First-principles data

L12 Pt<sub>3</sub>Fe, uniaxially strained by +3% along [110], zero transverse strain
functional: MEAM (force field)
remark: not the ground state; without LO-TO splitting
top zone-centre optical mode: 204 cm⁻¹

L21 GaFe<sub>2</sub>Ti
functional: DFT (LDA)
magnetic moment per atom: 0.19 μB per atom

Na<sub>2</sub>CsAs (R-3m)
functional: DFT (PBEsol)
elastic stiffness c44: 5.49 GPa
isotropic Poisson ratio (VRH): 0.204
polycrystalline longitudinal sound velocity: 2.847 km s⁻¹
S-wave velocity of the polycrystalline material: 1.737 km s⁻¹
Debye temperature from elastic wave velocities: 177.4 K

HgPb<sub>4</sub>S<sub>5</sub> (I4)
functional: DFT (PBEsol)
V/N: 24.7 Å³ per atom

VTlCs<sub>2</sub>Se<sub>4</sub> (I-42m), -1.5% uniaxial strain parallel to [110]
functional: DFT (r2SCAN)
V/N: 36.0 Å³ per atom

AlSc<sub>3</sub>O (P6<sub>3</sub>/mmc)
functional: MACE-MPA-0 (machine-learned potential)
lowest q = 0 optical phonon frequency ν<sub>opt</sub> (minus sign if imaginary): 95.40 cm⁻¹

W2TaMo3 (P2/m)
functional: EAM (force field)
V/N: 16.1 Å³ per atom

SnAl<sub>2</sub>ZnN<sub>4</sub> (I-4)
functional: PET-OMAD-S (machine-learned potential)
enthalpy of formation: -0.78 eV per atom

LN-type zinc tin trioxide
functional: r2SCAN+D3(BJ)-ATM
remark: without LO-TO splitting
top zone-centre optical mode: 706 cm⁻¹

germanium(II) selenide (R-3m), same cell size and shape as GeTe
functional: DFT (LDA)
lowest q = 0 optical phonon frequency ν<sub>opt</sub> (minus sign if imaginary): 44.55 cm⁻¹

ordered Zr<sub>0.5</sub>Ti<sub>0.5</sub>Se<sub>2</sub> (P2/m), (100) biaxial strain, ε<sub>∥</sub> = +3%, ε<sub>⊥</sub> = 0
functional: vdW-DF2
calculated E<sub>g</sub> (direct): 0.199 eV

Zn<sub>2</sub>CdBeTe<sub>4</sub> (R3m)
functional: MACE-MPA-0 (machine-learned potential)
elastic stiffness c44: 15.85 GPa
isotropic Poisson ratio (VRH): 0.320
polycrystalline longitudinal sound velocity: 3.676 km s⁻¹
S-wave velocity of the polycrystalline material: 1.893 km s⁻¹
Debye temperature from elastic wave velocities: 204.0 K

YFBr<sub>2</sub> (Immm)
functional: r2SCAN+D3(BJ)
V/N: 28.5 Å³ per atom

Al<sub>2</sub>Zn<sub>2</sub>Ba (P4/mmm)
functional: MACE-MPA-0 (machine-learned potential)
enthalpy of formation: -0.22 eV per atom

ordered Cd<sub>0.6</sub>Hg<sub>0.4</sub>S<sub>0.8</sub>Te<sub>0.2</sub> (Imm2), at a pressure of 2 GPa
functional: DFT (PBEsol)
remark: without LO-TO splitting
top zone-centre optical mode: 285 cm⁻¹

TaV2W3C3 (P3m1)
functional: DFT (PBEsol)
elastic stiffness c33: 518.4 GPa
elastic stiffness c44: 143.2 GPa
isotropic Poisson ratio (VRH): 0.257
polycrystalline longitudinal sound velocity: 6.162 km s⁻¹
S-wave velocity of the polycrystalline material: 3.525 km s⁻¹
Debye temperature from elastic wave velocities: 509.8 K

L1₂-ordered AgPt<sub>3</sub>, +1.6% biaxial strain parallel to (001)
functional: DFT (r2SCAN)
density: 18.26 g/cm3
average nearest-neighbour interatomic distance: 2.797 Å
shortest bond length from Ag to its first coordination sphere: 2.797 Å
longest Ag–X distance (X = first-shell neighbor): 2.851 Å
perpendicular strain ε<sub>⊥</sub> along the (001) normal: -2.304 %

Cs2MoO2S2 (C2/c)
functional: hybrid DFT (HSE06)
V/N: 30.5 Å³ per atom

TaScSr<sub>2</sub>O<sub>6</sub> (P4/mmm), same cell size and shape as Ba<sub>2</sub>ScTaO<sub>6</sub>
functional: DFT (PBEsol)
lowest q = 0 optical phonon frequency ν<sub>opt</sub> (minus sign if imaginary): -124.5 cm⁻¹

NbZrSb (I4/mmm), +1% biaxial strain parallel to (100)
functional: DFT (PBEsol)
remark: without LO-TO splitting
top zone-centre optical mode: 243 cm⁻¹

GaCdZnNaO<sub>4</sub> (I-4)
functional: MACE-MPA-0 (machine-learned potential)
G<sub>H</sub>: 31.35 GPa
E<sub>VRH</sub>: 84.66 GPa
max. Γ phonon freq. (computed cell): 594.6 cm⁻¹
ΔE<sub>mix</sub> vs. I-42m NaCd<sub>2</sub>GaO<sub>4</sub> and I-42m NaZn<sub>2</sub>GaO<sub>4</sub>: -5.31 meV atom⁻¹
isotropic Poisson ratio (VRH): 0.350
polycrystalline longitudinal sound velocity: 5.231 km s⁻¹

ZnV<sub>6</sub>Sb (Pm-3)
functional: SOGGA11
mean density of states in a window of roughly ±0.2 eV centred on E<sub>F</sub>: 1.849 states/eV per atom

BaIn2P2 (R-3m)
functional: DFT (PBEsol)
remark: doubtful: the gap is so narrow that the bands may be crossed or inverted
calculated bandgap energy: 0.04 eV

ordered Sr<sub>0.5</sub>Ca<sub>0.5</sub>S (R-3m)
functional: PET-OMat-S (machine-learned potential)
compression modulus: 52 GPa

cadmium gallium oxide (P-42m), +1.2% biaxial strain parallel to (001)
functional: DFT (r2SCAN)
lowest q = 0 optical phonon frequency ν<sub>opt</sub> (minus sign if imaginary): 89.12 cm⁻¹
mean clamped-ion dielectric constant: 3.576
direction-averaged n(0): 1.891

NaBeAs (P63/mmc)
functional: hybrid DFT (HSE06)
calculated E<sub>g</sub> (direct): 2.235 eV

Cd2GaBiO6 (R3)
functional: PBE0+SOC
remark: without LO-TO splitting
top zone-centre optical mode: 669 cm⁻¹

Ni2AuSn (Fm-3m)
functional: hybrid DFT (HSE06)
calculated bandgap energy: 0.00 eV

Ta2Nb2V2AsP5 (Cm)
functional: SevenNet-0 (machine-learned potential)
compression modulus: 163 GPa

Al<sub>2</sub>NaS<sub>3</sub>I (Cm), (001) biaxial strain, ε<sub>∥</sub> = -2.25%, ε<sub>⊥</sub> = 0
functional: DFT (r2SCAN)
remark: without LO-TO splitting
top zone-centre optical mode: 499 cm⁻¹

ordered Hf<sub>0.5</sub>Ti<sub>1.5</sub>SiC<sub>3</sub> (P3m1), -0.75% biaxial strain parallel to (0001)
functional: hybrid DFT (HSE06)
calculated bandgap energy: 1.30 eV

InBiO4 (P2/c), +1.5% biaxial strain in the (001) plane
functional: PET-OMAD-S (machine-learned potential)
energy difference ΔE with respect to the unstrained lattice: 3.883 meV atom⁻¹
mean biaxial stress (tension positive): 3.145 GPa